Calculations on ordered CdS0.6Se0.4 [No. 119] (-2% uniaxial strain parallel to [001]) with r2SCAN meta-GGA yield a volume of 26.6 Å³/atom.